Computed values

Task: estimate the ωB97M-V//r2SCAN+rVV10 result for hexafluorobutadiene adsorbed on bare β-Si3N4(0001) (coverage 0.67 per nm², intact) (remark: not checked against measurements; the surface is metastable, as it has a lower form; at best metastable, as a reacted form is lower in r2SCAN+rVV10).
Answer: adsorption energy (negative if bound) -3.21 eV

Q: What does RPBE-D3//r2SCAN+rVV10 give for Si2Cl6 adsorbed on bare wurtzite ZnO(10-10) (coverage 0.75 per nm², intact) (remark: not checked against measurements; at best metastable, as a reacted form is lower in r2SCAN+rVV10)?
A: The adsorption energy (negative if bound) is -1.93 eV.

Q: What does optB88-vdW//rev-vdW-DF2 give for adsorbed MoOCl$_3$ on Mo(110) with preadsorbed Zn at 14.3 atoms/nm² (1.12 nm² cell) (remark: the same calculation in rev-vdW-DF2 missed its lab check on clean surfaces)?
A: The adsorption energy (negative if bound) is -1.90 eV.

Task: estimate the rev-vdW-DF2 result for atomic I adsorbed on Co/Si-terminated CoSi(100) precovered with 1.3 iPr-amd per nm² (1.56 nm² cell, iPr-amd: N,N'-diisopropylacetamidinate) (remark: this method missed its lab check on clean surfaces).
Answer: adsorption energy (negative if bound) -2.77 eV

Task: estimate the RPBE//rev-vdW-DF2 result for SiF4 adsorbed on Si/Ti-terminated C54-TiSi2(131) (axes a < b < c) (remark: the same calculation in rev-vdW-DF2 missed its lab check).
Answer: adsorption energy (negative if bound) -0.04 eV and formation energy (against HF(g), SiH4(g) and H2(g)) -4.67 eV

Task: estimate the RPBE//rev-vdW-DF2 result for NiCp2 adsorbed on Ni/Si-terminated NiSi(111) precovered with 2.6 N(CH3)2 per nm² (1.54 nm² cell) (remark: the same calculation in rev-vdW-DF2 missed its lab check on clean surfaces).
Answer: adsorption energy (negative if bound) 0.73 eV and change in adsorption energy from the clean surface (positive if weaker) 1.40 eV

Task: estimate the optB88-vdW//rev-vdW-DF2 result for AlCl3 adsorbed on O-precovered (16.7 nm⁻²) Al-terminated RuAl(100) (periodic surface cell of 1.07 square nanometres) (remark: the same calculation in rev-vdW-DF2 missed its lab check on clean surfaces; the surface itself rearranges; the layer rearranges into a lower form than its reference; it may split as it lands; the layer has a lower arrangement that the search missed).
Answer: adsorption energy (negative if bound) -3.21 eV

Q: What does r2SCAN+rVV10//rev-vdW-DF2 give for H2O2 adsorbed on Rh(111) precovered with 3.0 PF3 per nm² (1.01 nm² cell) (remark: the same calculation in rev-vdW-DF2 missed its lab check on clean surfaces; the slab's lower magnetic state isn't used)?
A: The adsorption energy (negative if bound) is -0.85 eV.

Q: What does r2SCAN+rVV10//rev-vdW-DF2 give for H2 adsorbed on Al/Sc-terminated Al3Sc(111) precovered with 16.4 Al per nm² (1.16 nm² cell) (remark: the same calculation in rev-vdW-DF2 missed its lab check on clean surfaces)?
A: The adsorption energy (negative if bound) is -0.04 eV.

Task: estimate the RPBE-D3//r2SCAN+rVV10 result for TaCl5 adsorbed on amorphous HfO2 with 6.7 F per nm² (coverage 0.84 per nm², intact) (remark: not checked against measurements; one small patch, and a learned potential made the glass; the surface is metastable, as it has a lower form).
Answer: adsorption energy (negative if bound) -1.40 eV

Q: What does r2SCAN+rVV10//rev-vdW-DF2 give for SiH$_2$I$_2$ adsorbed on Si-terminated PtSi(011) (axes b < a < c) precovered with 17.7 Pt per nm² (1.58 nm² cell) (remark: the same calculation in rev-vdW-DF2 missed its lab check on clean surfaces; an adsorbed state may be short-lived; it may split as it lands)?
A: The adsorption energy (negative if bound) is -1.48 eV and the change in adsorption energy from the clean surface (positive if weaker) is -0.84 eV.

Q: What does vdW-DF2 give for EtOH adsorbed on Cu(100), with half a layer of Cl in fourfold hollows (c(2×2)) (coverage 0.99 per nm², intact) (remark: not checked against measurements)?
A: The adsorption energy (negative if bound) is -0.29 eV.

Q: What does r2SCAN+rVV10//rev-vdW-DF2 give for AlH2I adsorbed on Al/Cu-terminated η2-CuAl(001) (axes b < c < a) (remark: the same calculation in rev-vdW-DF2 missed its lab check)?
A: The adsorption energy (negative if bound) is -2.46 eV and the formation energy (against Al(s), HI(g) and H2(g)) is -2.45 eV.

Task: estimate the r2SCAN+rVV10//rev-vdW-DF2 result for C$_6$H$_6$_ads on platinum (111) (remark: the same calculation in rev-vdW-DF2 missed its lab check).
Answer: adsorption energy (negative if bound) -2.58 eV and formation energy (against CH4(g) and H2(g)) 4.69 eV

Task: estimate the HSE06-D3//r2SCAN+rVV10 result for atomic N adsorbed on zinc-blende ZnS(110), with one H2S for each top Zn, a third of them split into SH and H (coverage 0.82 per nm²) (remark: not checked against measurements; the surface is metastable, as it has a lower form; at best metastable, as a reacted form is lower in r2SCAN+rVV10).
Answer: adsorption energy (negative if bound) -2.03 eV and adsorption energy (against half a free N2 molecule) 2.87 eV

Task: estimate the optB88-vdW//rev-vdW-DF2 result for CH$_3$ adsorbed on (111)-oriented iridium after prior adsorption of 1.9 C₅H₅ groups per nm² (1.61 nm² cell) (remark: the same calculation in rev-vdW-DF2 missed its lab check on clean surfaces; the layer has a lower arrangement that the search missed).
Answer: adsorption energy (negative if bound) -2.13 eV

Task: estimate the r2SCAN+rVV10 result for aniline adsorbed on AlN(0001), with three F for every four top Al atoms (coverage 1.00 per nm², intact) (remark: not checked against measurements; the slab has an unscreened polarization field; a bond of the surface opens).
Answer: adsorption energy (negative if bound) -3.61 eV

Q: What does r2SCAN+rVV10//rev-vdW-DF2 give for H$_2$O adsorbed on the Ru(10$\bar{1}$5) surface precovered with 5.9 × 10^14 C$_2$H$_5$/cm² (1.35 nm² cell) (remark: the same calculation in rev-vdW-DF2 missed its lab check on clean surfaces; the layer has a lower arrangement that the search missed; the search may have missed a lower arrangement of the layer)?
A: The adsorption energy (negative if bound) is -0.42 eV.

Q: What does RPBE//rev-vdW-DF2 give for Co(tmeda)Cl2 adsorbed on Si-terminated CoSi2(111) precovered with 5.4 CH3 per nm² (1.49 nm² cell, tmeda: tetramethylethylenediamine) (remark: the same calculation in rev-vdW-DF2 missed its lab check on clean surfaces; the surface itself rearranges)?
A: The adsorption energy (negative if bound) is 0.09 eV.

Q: What does HSE06-D3//r2SCAN+rVV10 give for HfCp(NMe2)3 adsorbed on Si(111), with one Cl on each top Si atom (coverage 0.87 per nm², intact) (remark: not checked against measurements; the gap nearly closes, so it's sensitive to the cell and method)?
A: The adsorption energy (negative if bound) is -0.66 eV.

Task: estimate the r2SCAN+rVV10//rev-vdW-DF2 result for AlCl3 adsorbed on Al/Ni-terminated NiAl(110) precovered with 3.2 CH2CHCH2 per nm² (0.94 nm² cell) (remark: the same calculation in rev-vdW-DF2 missed its lab check on clean surfaces).
Answer: adsorption energy (negative if bound) -2.18 eV and change in adsorption energy from the clean surface (positive if weaker) -0.36 eV

Q: What does r2SCAN+rVV10 give for H$_2$ on pristine rutile-type TiO$_2$(110) (coverage 0.87 per nm², intact) (remark: depends on the slab's thickness)?
A: The adsorption energy (negative if bound) is -0.20 eV.

Task: estimate the r2SCAN+rVV10//rev-vdW-DF2 result for SiH$_2$I$_2$* on Si-terminated tetragonal WSi$_2$(112) with I* preadsorbed at 5.6 nm⁻² (1.24 nm² cell) (remark: the same calculation in rev-vdW-DF2 missed its lab check on clean surfaces; the surface itself rearranges; the layer has a lower arrangement that the search missed; may include a further rebuilding of the surface).
Answer: adsorption energy (negative if bound) -0.55 eV and change in adsorption energy from the clean surface (positive if weaker) 0.11 eV

Task: estimate the HSE06-D3//r2SCAN+rVV10 result for acetic acid adsorbed on α-cristobalite SiO2(101) with 4.9 Si-H per nm² (coverage 0.61 per nm², intact) (remark: not checked against measurements; at best metastable, as a reacted form is lower in r2SCAN+rVV10).
Answer: adsorption energy (negative if bound) -0.39 eV

Task: estimate the optB88-vdW//rev-vdW-DF2 result for TaI$_5$ adsorbed on I-precovered (6.5 nm⁻²) Si-terminated TaSi$_2$(10$\bar{1}$2) (1.53 nm² cell) (remark: the same calculation in rev-vdW-DF2 missed its lab check on clean surfaces; the surface itself rearranges; an adsorbed state may be short-lived; it may split as it lands; the search may have missed a lower arrangement of the layer).
Answer: adsorption energy (negative if bound) -0.94 eV

Task: estimate the RPBE//rev-vdW-DF2 result for SiH$_2$Cl$_2$ adsorbed on Si-terminated IrSi(011) (axes b < a < c) precovered with 5.1 F per nm² (1.57 nm² cell) (remark: the same calculation in rev-vdW-DF2 missed its lab check on clean surfaces; it may split as it lands).
Answer: adsorption energy (negative if bound) 0.23 eV

Task: estimate the RPBE-D3//r2SCAN+rVV10 result for SiMe3Cl adsorbed on hydroxylated MgO(111), with 13.1 bridging OH per nm² (coverage 1.09 per nm², intact) (remark: not checked against measurements).
Answer: adsorption energy (negative if bound) -0.59 eV

Task: estimate the optB88-vdW//rev-vdW-DF2 result for Si$_2$Cl$_6$* on Si-terminated tetragonal MoSi$_2$(112) with F* preadsorbed at 12.1 nm⁻² (1.24 nm² cell) (remark: the same calculation in rev-vdW-DF2 missed its lab check on clean surfaces; the surface itself rearranges; may include a further rebuilding of the surface).
Answer: adsorption energy (negative if bound) -0.82 eV and change in adsorption energy from the clean surface (positive if weaker) -0.09 eV

Q: What does rev-vdW-DF2 give for Al(N(CH3)2)3 adsorbed on Al-terminated θ-CuAl2(001) precovered with 6.6 I per nm² (1.83 nm² cell) (remark: this method missed its lab check on clean surfaces)?
A: The adsorption energy (negative if bound) is -0.75 eV.

Task: estimate the rev-vdW-DF2//r2SCAN+rVV10 result for hexafluoroacetylacetone (enol) adsorbed on hydroxylated β-Ga2O3(010), with 5.8 terminal OH and 5.8 bridging OH per nm² (coverage 0.73 per nm², intact) (remark: not checked against measurements).
Answer: adsorption energy (negative if bound) -0.76 eV

Task: estimate the r2SCAN+rVV10 result for SiMe4 adsorbed on bare GaN(10-10) (coverage 1.01 per nm², intact) (remark: not checked against measurements).
Answer: adsorption energy (negative if bound) -0.78 eV

Task: estimate the optB88-vdW//rev-vdW-DF2 result for CH3CH(CH3)CH3 adsorbed on Al-terminated γ-TiAl(110) precovered with 4.4 Al(CH3) per nm² (1.37 nm² cell) (remark: the same calculation in rev-vdW-DF2 missed its lab check on clean surfaces).
Answer: adsorption energy (negative if bound) -0.47 eV and change in adsorption energy from the clean surface (positive if weaker) -0.07 eV